Computed values

LaVO3 (Pnma) by r2SCAN+U -> frequency of the lowest-lying optic mode at the zone centre 76 1/cm
Li2Mg3Ge2Te6 (R-3m) by r2SCAN+rVV10 -> frequency of the lowest-lying optic mode at the zone centre 29 1/cm, wavenumber of the highest vibrational mode at the Brillouin zone center with TO–LO splitting 351 1/cm, mean infrared-active phonon frequency 45 1/cm
BaNi4 (P-3) by PBEsol -> frequency of the lowest-lying optic mode at the zone centre 12 1/cm, maximum zone-center phonon frequency without the nonanalytic correction 305 1/cm, Ba vibrational wavenumber (in phase with its own images) 50 1/cm
InGeSiP (Cc) by r2SCAN+rVV10 -> frequency of the lowest-lying optic mode at the zone centre 70 1/cm, wavenumber of the highest vibrational mode at the Brillouin zone center with TO–LO splitting 458 1/cm, Pekar factor 1/ε∞ − 1/ε_0 0.0091
SeS (P4/nmm) by r2SCAN+rVV10 -> frequency of the lowest-lying optic mode at the zone centre 33 1/cm, maximum zone-center phonon frequency without the nonanalytic correction 566 1/cm
monoclinic Gd2O3 (C2/m) by r2SCAN -> frequency of the lowest-lying optic mode at the zone centre 68 1/cm
LaBiFe2O6 (R3) by r2SCAN+U -> frequency of the lowest-lying optic mode at the zone centre 86 1/cm
FeTi6TaO16 (C2/m) by r2SCAN+U -> frequency of the lowest-lying optic mode at the zone centre 55 1/cm
CuAu-ordered GaAlAs2 (P-4m2) by r2SCAN+rVV10 -> frequency of the lowest-lying optic mode at the zone centre 92 1/cm, wavenumber of the highest vibrational mode at the Brillouin zone center with TO–LO splitting 397 1/cm, largest principal static dielectric constant 11.7
Gd3Y13O24 (P1) by r2SCAN -> frequency of the lowest-lying optic mode at the zone centre 104 1/cm
Li6Cd5SnSb4 (I-4) by r2SCAN+rVV10 -> frequency of the lowest-lying optic mode at the zone centre 51 1/cm, wavenumber of the highest vibrational mode at the Brillouin zone center with TO–LO splitting 317 1/cm
Fe2WO6 (P42/mnm) by r2SCAN+U -> frequency of the lowest-lying optic mode at the zone centre 44 1/cm